Calculated properties

monoclinic AuRbSeS2 in C2/c, (100) face, 9.1 Å slab by sX-LDA (remark: doubtful: the cells may differ in a second way, such as a distortion that only some of them made, so their differences needn't come from the stated change) → ionization potential (IP) 5.3 eV
tetragonal FeIr2Pt intermetallic in I-4m2, (100) face, 5.7 Å slab by DFT (r2SCAN) → net magnetization 1.0 μ_B/atom
cubic Pb4NaB3N6 in Im-3m by SCAN (remark: doubtful: it includes the strain energy of another functional's geometry) → formation energy per atom -0.2 eV/atom
hexagonal zirconium ruthenium antimonide (Zr5RuSb3) in P6_3/mcm, neutral antimony-site vacancy, 36-atom simulation cell, with respect to the elemental phases by r²SCAN+SOC (remark: doubtful: it includes the strain energy of another functional's geometry) → energy of formation 3.2 eV
monoclinic titanium tin selenide (Ti2Sn3Se10) in C2/m by rVV10 → mean layer spacing 5.948 angstrom
tetragonal HgRb2C4N4 in I4_1/amd, neutral antisite carbon on the nitrogen sublattice, calculated in a cell of 44 atoms by PBEsol+D3(BJ) → M_tot per cell 1 Bohr magnetons, highest spin magnetic moment among all atomic sites 0.539 Bohr magnetons
cubic MgLaZnIn intermetallic in F-43m by MACE-MPA-0 (machine-learned potential) → arithmetic mean of the Voigt and Reuss shear moduli 19.74 GPa, Young's modulus E in the Hill approximation 51.73 GPa, C11 73.24 GPa, C12 31.65 GPa, C44 19.06 GPa, polycrystalline Poisson's ratio ν (Hill average) 0.311
orthorhombic iron iridium boride (FeIrB) in Fdd2 by DFT (r2SCAN) → formation energy per atom -0.2 eV/atom
hexagonal iron silicide (Fe3Si) in P6_3/mmc, (0001) face, 4.1 Å slab by HSEsol (remark: doubtful: it includes the strain energy of another functional's geometry) → surface energy per unit area 1.9 J/m2
cubic strontium zirconium tantalum oxide (Sr2ZrTaO6) in Fm-3m by DFT (r2SCAN) → electronic DOS in a window of about ±0.4 eV centered on the Fermi energy 0.189 states/eV per atom, arithmetic mean of the Voigt and Reuss shear moduli 86.18 GPa, Young's modulus E in the Hill approximation 223.2 GPa, C11 369.9 GPa, C12 86.69 GPa, C44 61.08 GPa
Li3NbO4 in I-43m, Zn substituting for Nb, 1 in 4 by RS-DDH → calculated largest Eg near the Fermi energy 3.111 eV, calculated E_LUMO − E_HOMO 0.000 eV, M_tot per cell 3 Bohr magnetons, highest spin magnetic moment among all atomic sites 0.635 Bohr magnetons
tetragonal CoNiCu3Al5 intermetallic in P4mm, (110) face, 6.2 Å slab by HSEsol → highest spin magnetic moment among all atomic sites 1.649 Bohr magnetons